{"formula": "ScRuSi", "sg": "Pnma", "case": "(201) surface", "xc": "r2SCAN", "E_vac − EF [eV]": 3.81}
{"formula": "SrLaAlO4 (SLAO)", "sg": "P212121", "xc": "DD-RSH-CAM with spin-orbit coupling", "theoretical band gap [eV]": 7.39}
{"formula": "Zn3N2", "sg": "Ia-3", "case": "interstitial Ni", "xc": "r2SCAN", "relaxation volume of one Ni interstitial [Å³]": 11.6, "ΔM_tot of the cell on adding one Ni atom [μ_B]": 0.00}
{"formula": "barium zinc selenide Ba2ZnSe3", "sg": "Pnma", "xc": "HSE06", "theoretical Eg (direct) [eV]": 2.66}